Q: What does DFT (r2SCAN) give for indium orthoniobate (Cmmm)?
A: The enthalpy of formation is -2.5 eV per atom.